We ran HSE06 on r2SCAN geometries on an In atom (bonded to 5 O at 2.07 to 2.21 Å) in amorphous In-Ga-Zn oxide (In:Ga:Zn = 2:3:1) (defect-free, quenched sample 1) (remark: such values missed their lab check, which had only other elements; a learned potential made the glass) and found that its ¹¹⁵In quadrupolar coupling constant C_Q is -150 MHz.

When amorphous Ta4N with one added W atom (relaxed from the largest voids, mean over sites) is calculated with PBEsol on r2SCAN geometries (remark: not checked against measurements; a learned potential made the glass), the solution energy referenced to bulk W is 0.68 eV.

We ran r2SCAN on r2SCAN+rVV10 geometries on a C atom (bonded to 2 N and C) of gaseous N,N'-dimethylacetamidine (HMe-amd) (isolated molecule) and found that its Bader charge on C in the ground state is 1.26 e and its Bader charge of C with the core hole (hole charge included) is -0.17 e.

When the transition state for diffusion of B into the Si-terminated tetragonal MoSi2(112) surface (1.2 B atoms/nm², between its most stable site on the surface and that up to 2.15 Å deep) is calculated with rev-vdW-DF2, the max. host atom displacement is 0.90 Å and the elastic energy of the host crystal is 1.09 eV.

When the transition state for MoCl5 + SiF(OH)(OSiH3)2 → Mo(OSiF(OSiH3)2)Cl4 + HCl in the gas phase (doublet path; second reactant: a molecular model of a silanol beside a fluoride; surface modeled: silica) is calculated with ωB97X-D3(BJ), the length of the Mo-Cl bond being cleaved is 2.61 Å, the Mayer bond order of the breaking Mo–Cl bond is 0.59, the length of the H-O bond being cleaved is 1.29 Å, the Mayer bond order of the breaking H–O bond is 0.30, the r_Mo–O (forming bond) is 1.98 Å and the Mayer bond order of the forming Mo-O bond is 0.63.

When a Ga atom (neighbours O at 1.85, 1.87 and 1.91 Å; H at 1.85 Å; nearest metal Ga at 2.72 Å; 1.8 Å from the defect) at an O vacancy holding one H (charge 0; as H on metal; the missing O was bonded to 1 Ga and 3 Zn; nearest metals Ga at 1.8 Å, Zn at 1.9 Å, Zn at 2.4 Å, Zn at 2.7 Å and Ga at 2.9 Å) in amorphous In-Ga-Zn oxide (In:Ga:Zn = 1:3:6) is calculated with HSE06 on r2SCAN geometries (remark: a learned potential made the glass; it may ionize in a larger cell; this form is never the stable one in HSE06), the s-projected atomic spin population (PAW sphere) is 0.056 electrons, the p-electron spin moment of the atom within its PAW sphere is 0.044 electrons and the d-orbital spin population in the atom's PAW sphere is 0.011 electrons.

We ran ωB97M-V//ωB97X-D3(BJ) on gaseous BH(OSiMe3) (name: hydrido(trimethylsiloxo)boron) (remark: not checked against measurements) and found that its EA (adiabatic, to the rearranged anion) is 1.32 eV.

We ran PBEsol + transition-state theory with r2SCAN vibrations on the Mo vacancy on Mo/Si-terminated A15 Mo3Si(100) (ideal cut, lowest-energy termination) (remark: the same calculation in r2SCAN missed its lab check on pure metals' adatoms) and found that its common logarithm of the diffusion constant of an individual defect in cm² s⁻¹ at 300 °C along the faster of two perpendicular surface axes is -14.3, its log₁₀(δD_s in cm³/s) at 100 °C (faster of two orthogonal surface directions, stoichiometric crystal) is -41.6, its log₁₀(δD_s in cm³/s) at 300 °C (faster of two orthogonal surface directions, stoichiometric crystal) is -29.7 and its log₁₀(δD_s in cm³/s) at 400 °C (faster of two orthogonal surface directions, stoichiometric crystal) is -26.5.